First-principles data

Compound, Theory, Valence offset (film less substrate) [eV], Conduction offset (film less substrate) [eV]
Pnma SrV2O6(100) on C2/m AlNbO4(001), r2SCAN+rVV10 with HSE06 band edges, -2.24, -3.15